Formula	Space group	System	Theory	Remark	Result
α-Al2O3	R-3c	antimony substitutional on aluminum (Sb_{Al}), charge -3, spin 1/2, about C1 symmetry, nucleus: Al with 6 O at 1.86 to 2.06 Å, 2.75 Å from the atom with the most spin	HSE06 hybrid DFT	this charge is never the stable one; the isotropic part lacks core polarization	isotropic ²⁷Al hyperfine coupling a 97.1 MHz; axial ²⁷Al hyperfine coupling b (A∥ = a + 2b) 8.28 MHz
bare amorphous HfO2	-	ligand transfer O* + PCl3 → O-PCl2* + Cl*, which hands Cl to a top Hf atom (originally bonded to 5 O), 1.19 nm² cell	r2SCAN+rVV10	not checked against measurements; one patch of a glass that a learned potential made	reaction energy (from the separated reactants to the product) -2.97 eV; reaction energy (from the separated reactants to the product, at the best site found) -3.57 eV
amorphous SiO2 surface with Si-CH3 species at an areal density of 4.1 nm⁻²	-	Cl atom (bonded to C of the surface) of reacted Cl2 (split into CH3Cl (with CH3 from the slab, with no bond to the surface) and Cl (on Si)), adsorbed at an areal density of 0.69/nm²	r2SCAN ΔSCF on r2SCAN+rVV10 geometries	not checked against measurements; one small patch, and a learned potential made the glass; other products may be lower	core-level Cl 2p3/2 binding-energy shift (relative to Cl bonded to Cl in gaseous Cl2) -2.89 eV; initial-state part of the Cl 2p3/2 shift (relative to Cl bonded to Cl in gaseous Cl2) -1.93 eV; final-state (screening) part of the Cl 2p3/2 shift (relative to Cl bonded to Cl in gaseous Cl2) -0.96 eV
clean Mo(110) surface	-	N atom (bonded to 2 H, and to 2 Mo of the surface) of intact adsorbed NH2, adsorbed at an areal density of 0.89/nm²	r2SCAN ΔSCF on r2SCAN+rVV10 geometries	-	core-level N 1s binding energy (from the Fermi level, calibrated to one measured line) 397.99 eV